DFT results

Formula & Space group & Functional & Mean longitudinal polar phonon [meV] \\
\hline
BaSmCuS3 & Cmcm & r2SCAN & 30 \\
Ba$_2$LaGaSe$_5$ & #2 & r2SCAN+rVV10 and r2SCAN & 21 \\
TlLuTe2 & R-3m & r2SCAN+rVV10 and r2SCAN & 15 \\
Ba$_2$SrAl$_2$P$_4$ & #12 & r2SCAN+rVV10 and r2SCAN & 31 \\
K$_2$AuSb & #63 & r2SCAN+rVV10 and r2SCAN & 13 \\
Rb$_3$P$_6$N$_{11}$ & #213 & r2SCAN & 51 \\
Er$_3$CuSiS$_7$ & #173 & r2SCAN & 31 \\
NbS3-I & P-1 & r2SCAN+rVV10 and r2SCAN & 37 \\
AgCuAl2Te4 & I-42m & r2SCAN+rVV10 and r2SCAN & 34 \\
ordered GeTe$_{0.5}$Se$_{0.5}$ & #26 & r2SCAN+rVV10 and r2SCAN & 17 \\
Ba$_3$TiSn$_2$O$_9$ & #164 & r2SCAN & 69 \\
Sr$_2$MgSbAs & #36 & r2SCAN+rVV10 and r2SCAN & 23 \\
Sc$_2$TeSe$_2$ & #71 & r2SCAN+rVV10 and r2SCAN & 34 \\
CaYBiSe$_4$ & #10 & r2SCAN+rVV10 and r2SCAN & 24 \\
BaAs & #189 & r2SCAN+rVV10 and r2SCAN & 19 \\
W$_2$MoSe$_2$S$_4$ & #156 & r2SCAN+rVV10 and r2SCAN & 37 \\
ZnIn$_2$Te$_4$ & #82 & r2SCAN+rVV10 and r2SCAN & 21 \\
K$_2$AgP & #63 & r2SCAN+rVV10 and r2SCAN & 22 \\
BiInSe$_2$ & #160 & r2SCAN+rVV10 and r2SCAN & 18 \\
LiGaO$_2$ & #33 & r2SCAN & 83 \\
WSe$_2$ & #186 & r2SCAN+rVV10 and r2SCAN & 30 \\
BaLaON & Pca21 & r2SCAN & 55 \\
Mg$_2$Zr$_5$O$_{12}$ & #2 & r2SCAN & 74 \\
rhombohedral CsGeCl$_3$ & #160 & r2SCAN+rVV10 and r2SCAN & 25 \\
Cs$_2$MgH$_4$ & #139 & r2SCAN & 99 \\
Ag4CdGe2S7 & Cc & r2SCAN & 26 \\
Ca$_2$Bi$_2$Se$_5$ & #164 & r2SCAN+rVV10 and r2SCAN & 20 \\
Lu$_2$O$_2$(O$_2$) & #12 & r2SCAN & 64 \\
MgSb2S4 & C2/m & r2SCAN+rVV10 and r2SCAN & 32 \\
AlTe & #194 & r2SCAN+rVV10 and r2SCAN & 36 \\
Ca$_2$MgAsP & #36 & r2SCAN & 34 \\
Ba$_5$SnTe$_6$ & #12 & r2SCAN+rVV10 and r2SCAN & 13 \\